4H-silicon carbide, vanadium atom occupying a Si lattice site adjacent to a Be atom occupying a Si lattice site, 4H polytype, charge 0, spin 1/2, on the hexagonal site of Si and the quasi-cubic site of Si, about C1 symmetry, nucleus: Be with 3 C at 1.81 to 1.89 Å, part of the defect, 2.26 Å from the atom with the most spin; hybrid DFT (HSE06); p contribution to the site's PAW-sphere spin magnetisation 0.024 electrons
GaAs (F-43m) with Al on 3.12% of the Ga sites (6.9×10²⁰ cm⁻³), periodic array of neutral dopants, at the undoped r2SCAN lattice, no spin-orbit coupling; DFT (r2SCAN) (remark: not checked against measurements); dopant-induced VB edge shift (host-core reference) -0.015 eV; fraction of spectral weight preserved at the valence band edge 100 %; VBM weight on Al 0.4 %; CBM energy of the doped crystal relative to the pristine CBM, after alignment at the host cores 0.029 eV; spectral weight retained by the conduction band edge 98 %; Al share of the CB edge 0.5 %
wurtzite GaN [P63mc], interstitial Pt, charge +1, spin 1/2, about C1 symmetry, nucleus: Pt with 3 N at 1.95 to 2.45 Å and 5 Ga at 2.23 to 2.67 Å, part of the defect and with the most spin; hybrid DFT (HSE06) (remark: transition-metal guests' couplings missed their lab check; much of the isotropic part may be the PAW potential's error; the orbital term is left out, and may be large); isotropic hyperfine interaction a_iso with platinum-195 -523 MHz
interfacial Mn at coincident Ru(0001)/TaN(0001) (WC type, N-terminated), 1.01 nm² of interface per solute atom, surface cell ratio 16:13, relative rotation 13.9°, residual TaN strain 2.2% / 2.2%; DFT (r2SCAN) (remark: not checked against measurements; an idealized interface, with no sites tried inside the TaN; the fracture surfaces are metastable); ΔE_seg^s, bulk Ru substitutional site → TaN fracture surface (negative if segregation is favored) -1.47 eV
Gd- and F-doped o-Hf0.5Zr0.5O2 (Pca2₁), Gd on 12.5% of cation sites and F on 6.25% of anion sites, zero external stress, one special quasi-random Hf14Zr14Gd4O60F4 cell, domain-wall-free switching with interchange of the spacer and polar layers; r2SCAN+rVV10 (remark: 4f levels left out); V_TS per cation 34.73 Å3; theoretical energy band gap (at the transition state) 4.58 eV
pristine Pd(111), C atom (in C5MoO5; bonded to O and Mo, and to Pd of the surface; one of 3 alike) of reacted Mo(CO)6 (split into C5MoO5 (on Pd) and CO (on Pd)), coverage = 0.95/nm2; PBEsol ΔSCF on r2SCAN+rVV10 geometries (remark: its lab check passed, but had no case like this; other products may be lower); BE(C 1s) relative to the Fermi edge with single-line experimental calibration 285.43 eV
beta-gallium(III) oxide [C2/m], Pd atom occupying a Ga lattice site (Pd(Ga)), charge 0, spin 1/2, on the Ga site with 6 O at a mean 2.00 Å, about C1 symmetry, nucleus: O with 3 Ga at 1.88 to 2.13 Å and 1 Pd at 2.00 Å, 2.0 Å from the atom with the most spin; r2SCAN on HSE06 geometries (remark: in a test radical the isotropic part was over 25% off the all-electron value); ¹⁷O Fermi contact term -11.6 MHz; electron–nuclear dipolar coupling constant T for ¹⁷O (A∥ = A_iso + 2T) -2.13 MHz
short-circuited Ru(0001)/Pca2_1-HfO2(111)/Ru(0001) heterostructure, 6 cation planes thick, hcp Ru strained to fit the film, abrupt single-domain model, polarization counted from cubic fluorite, with 1/2 O removed and 1/2 N added for each outermost cation at its top interface; PBEsol on r2SCAN+rVV10 geometries (remark: not checked against measurements); difference in average electron barrier height of the two interfaces (polarization up minus down) -0.19 eV; E_up − E_down per unit area -0.22 J m-2